Computed values

- Pt<sub>2</sub>Se<sub>3</sub> (platinum selenide) (space group R-3m): r2SCAN+rVV10 √⟨u²⟩ per Cartesian component for Pt at 0 K 0.029 angstrom, √⟨u²⟩ per Cartesian component for Se at 0 K 0.038 angstrom
- BiGaCrO6 (space group P42nm): r²SCAN √⟨u²⟩ per Cartesian component for Bi at 0 K 0.027 angstrom, √⟨u²⟩ per Cartesian component for Ga at 0 K 0.037 angstrom, √⟨u²⟩ per Cartesian component for Cr at 0 K 0.036 angstrom, √⟨u²⟩ per Cartesian component for O at 0 K 0.054 angstrom
- Gd<sub>2</sub>OS<sub>2</sub> (space group P2<sub>1</sub>/c): r²SCAN √⟨u²⟩ per Cartesian component for Gd at 0 K 0.033 angstrom, √⟨u²⟩ per Cartesian component for O at 0 K 0.055 angstrom, √⟨u²⟩ per Cartesian component for S at 0 K 0.051 angstrom
- YbHCl (space group P4/nmm): r²SCAN √⟨u²⟩ per Cartesian component for Yb at 0 K 0.036 angstrom, √⟨u²⟩ per Cartesian component for H at 0 K 0.133 angstrom, √⟨u²⟩ per Cartesian component for Cl at 0 K 0.055 angstrom
- ZnV<sub>2</sub>O<sub>4</sub> (zinc vanadium oxide) (space group I4<sub>1</sub>/a): r2SCAN+U √⟨u²⟩ per Cartesian component for Zn at 0 K 0.040 angstrom, √⟨u²⟩ per Cartesian component for V at 0 K 0.038 angstrom, √⟨u²⟩ per Cartesian component for O at 0 K 0.051 angstrom
- Cu<sub>7</sub>Ag intermetallic (space group Fm-3m): r²SCAN √⟨u²⟩ per Cartesian component for Cu at 0 K 0.044 angstrom, √⟨u²⟩ per Cartesian component for Ag at 0 K 0.035 angstrom
- CdAg<sub>2</sub>GeS<sub>4</sub> (space group Pmn2<sub>1</sub>): r²SCAN √⟨u²⟩ per Cartesian component for Ag at 0 K 0.056 angstrom, √⟨u²⟩ per Cartesian component for Cd at 0 K 0.049 angstrom, √⟨u²⟩ per Cartesian component for Ge at 0 K 0.042 angstrom, √⟨u²⟩ per Cartesian component for S at 0 K 0.055 angstrom
- Ti<sub>5</sub>Al<sub>2</sub>C<sub>3</sub> (titanium aluminum carbide) (space group R-3m): r²SCAN √⟨u²⟩ per Cartesian component for Ti at 0 K 0.037 angstrom, √⟨u²⟩ per Cartesian component for Al at 0 K 0.055 angstrom, √⟨u²⟩ per Cartesian component for C at 0 K 0.050 angstrom
- RbCd(NO2)3 (space group R3): r²SCAN √⟨u²⟩ per Cartesian component for Rb at 0 K 0.056 angstrom, √⟨u²⟩ per Cartesian component for Cd at 0 K 0.042 angstrom, √⟨u²⟩ per Cartesian component for N at 0 K 0.066 angstrom, √⟨u²⟩ per Cartesian component for O at 0 K 0.078 angstrom
- Ba<sub>2</sub>Sb<sub>2</sub>O<sub>7</sub> (space group Imma): r²SCAN √⟨u²⟩ per Cartesian component for Ba at 0 K 0.038 angstrom, √⟨u²⟩ per Cartesian component for Sb at 0 K 0.029 angstrom, √⟨u²⟩ per Cartesian component for O at 0 K 0.057 angstrom
- InWO<sub>4</sub> (indium tungsten oxide) (space group Cmmm): r2SCAN+U √⟨u²⟩ per Cartesian component for In at 0 K 0.032 angstrom, √⟨u²⟩ per Cartesian component for W at 0 K 0.026 angstrom, √⟨u²⟩ per Cartesian component for O at 0 K 0.054 angstrom
- fcc Au: r²SCAN √⟨u²⟩ per Cartesian component for Au at 0 K 0.036 angstrom
- Ba<sub>3</sub>TeO<sub>6</sub> (space group R-3): r²SCAN √⟨u²⟩ per Cartesian component for Ba at 0 K 0.038 angstrom, √⟨u²⟩ per Cartesian component for Te at 0 K 0.031 angstrom, √⟨u²⟩ per Cartesian component for O at 0 K 0.062 angstrom
- GdCo<sub>3</sub>B<sub>2</sub> (gadolinium cobalt boride) (space group P6/mmm): r²SCAN √⟨u²⟩ per Cartesian component for Gd at 0 K 0.031 angstrom, √⟨u²⟩ per Cartesian component for Co at 0 K 0.037 angstrom, √⟨u²⟩ per Cartesian component for B at 0 K 0.058 angstrom
- CaPtGa<sub>2</sub> intermetallic (space group Cmcm): r²SCAN √⟨u²⟩ per Cartesian component for Ca at 0 K 0.052 angstrom, √⟨u²⟩ per Cartesian component for Pt at 0 K 0.033 angstrom, √⟨u²⟩ per Cartesian component for Ga at 0 K 0.045 angstrom
- TaRu<sub>3</sub> intermetallic (space group Pm-3m): r²SCAN √⟨u²⟩ per Cartesian component for Ta at 0 K 0.030 angstrom, √⟨u²⟩ per Cartesian component for Ru at 0 K 0.033 angstrom
- Nd2Cu2O5 (space group Pbam): r²SCAN √⟨u²⟩ per Cartesian component for Nd at 0 K 0.033 angstrom, √⟨u²⟩ per Cartesian component for Cu at 0 K 0.038 angstrom, √⟨u²⟩ per Cartesian component for O at 0 K 0.059 angstrom
- GeSb<sub>2</sub>Se<sub>4</sub> (space group R3m): r2SCAN+rVV10 √⟨u²⟩ per Cartesian component for Ge at 0 K 0.049 angstrom, √⟨u²⟩ per Cartesian component for Sb at 0 K 0.044 angstrom, √⟨u²⟩ per Cartesian component for Se at 0 K 0.047 angstrom
- ordered BeSe<sub>0.5</sub>S<sub>0.5</sub> (space group P-4m2): r²SCAN √⟨u²⟩ per Cartesian component for Be at 0 K 0.066 angstrom, √⟨u²⟩ per Cartesian component for Se at 0 K 0.038 angstrom, √⟨u²⟩ per Cartesian component for S at 0 K 0.047 angstrom
- Hf<sub>3</sub>Cu<sub>4</sub>Ge<sub>2</sub> (hafnium copper germanide) (space group P-62m): r²SCAN √⟨u²⟩ per Cartesian component for Hf at 0 K 0.030 angstrom, √⟨u²⟩ per Cartesian component for Cu at 0 K 0.042 angstrom, √⟨u²⟩ per Cartesian component for Ge at 0 K 0.036 angstrom
- SrTeO3·H2O (space group P21/c): r2SCAN+rVV10 √⟨u²⟩ per Cartesian component for Sr at 0 K 0.042 angstrom, √⟨u²⟩ per Cartesian component for H at 0 K 0.130 angstrom, √⟨u²⟩ per Cartesian component for Te at 0 K 0.037 angstrom, √⟨u²⟩ per Cartesian component for O at 0 K 0.069 angstrom
- tetragonal Cu<sub>2</sub>S: r²SCAN √⟨u²⟩ per Cartesian component for Cu at 0 K 0.051 angstrom, √⟨u²⟩ per Cartesian component for S at 0 K 0.050 angstrom
- LiBaMnO3 (space group Cmcm): r2SCAN+U √⟨u²⟩ per Cartesian component for Li at 0 K 0.084 angstrom, √⟨u²⟩ per Cartesian component for Ba at 0 K 0.039 angstrom, √⟨u²⟩ per Cartesian component for Mn at 0 K 0.038 angstrom, √⟨u²⟩ per Cartesian component for O at 0 K 0.063 angstrom
- Bi<sub>2</sub>SnSe<sub>4</sub> (bismuth tin selenide) (space group R-3m): r2SCAN+rVV10 √⟨u²⟩ per Cartesian component for Bi at 0 K 0.038 angstrom, √⟨u²⟩ per Cartesian component for Sn at 0 K 0.045 angstrom, √⟨u²⟩ per Cartesian component for Se at 0 K 0.045 angstrom
- La<sub>4</sub>O<sub>4</sub>Se<sub>3</sub> (space group Amm2): r²SCAN √⟨u²⟩ per Cartesian component for La at 0 K 0.033 angstrom, √⟨u²⟩ per Cartesian component for O at 0 K 0.058 angstrom, √⟨u²⟩ per Cartesian component for Se at 0 K 0.045 angstrom
- AgZn<sub>3</sub>C<sub>4</sub>O<sub>12</sub> (space group C2): r²SCAN √⟨u²⟩ per Cartesian component for Ag at 0 K 0.041 angstrom, √⟨u²⟩ per Cartesian component for Zn at 0 K 0.043 angstrom, √⟨u²⟩ per Cartesian component for C at 0 K 0.051 angstrom, √⟨u²⟩ per Cartesian component for O at 0 K 0.060 angstrom
- Zn<sub>2</sub>MgTeO<sub>6</sub> (space group C2/c): r²SCAN √⟨u²⟩ per Cartesian component for Mg at 0 K 0.050 angstrom, √⟨u²⟩ per Cartesian component for Zn at 0 K 0.041 angstrom, √⟨u²⟩ per Cartesian component for Te at 0 K 0.028 angstrom, √⟨u²⟩ per Cartesian component for O at 0 K 0.054 angstrom
- NaTlF4 (space group P3121): r²SCAN √⟨u²⟩ per Cartesian component for Na at 0 K 0.068 angstrom, √⟨u²⟩ per Cartesian component for Tl at 0 K 0.032 angstrom, √⟨u²⟩ per Cartesian component for F at 0 K 0.066 angstrom
- perovskite RhSmO<sub>3</sub>: r²SCAN √⟨u²⟩ per Cartesian component for Sm at 0 K 0.031 angstrom, √⟨u²⟩ per Cartesian component for Rh at 0 K 0.030 angstrom, √⟨u²⟩ per Cartesian component for O at 0 K 0.054 angstrom
- CrSeO<sub>3</sub>F (space group P-1): r2SCAN+U √⟨u²⟩ per Cartesian component for Cr at 0 K 0.037 angstrom, √⟨u²⟩ per Cartesian component for Se at 0 K 0.037 angstrom, √⟨u²⟩ per Cartesian component for O at 0 K 0.059 angstrom, √⟨u²⟩ per Cartesian component for F at 0 K 0.062 angstrom
- MoSi2-type PdZr<sub>2</sub> (space group I4/mmm): r²SCAN √⟨u²⟩ per Cartesian component for Zr at 0 K 0.037 angstrom, √⟨u²⟩ per Cartesian component for Pd at 0 K 0.046 angstrom
- Rb2GeS3 (space group C2/m): r2SCAN+rVV10 √⟨u²⟩ per Cartesian component for Rb at 0 K 0.057 angstrom, √⟨u²⟩ per Cartesian component for Ge at 0 K 0.046 angstrom, √⟨u²⟩ per Cartesian component for S at 0 K 0.063 angstrom